Simulation summary

[DFT (r2SCAN)] CaSi₂B₂O₈ (P1̄): lattice thermal conductivity in its best direction at 300 K by the Boltzmann equation in r2SCAN = 4.55 W/(m K)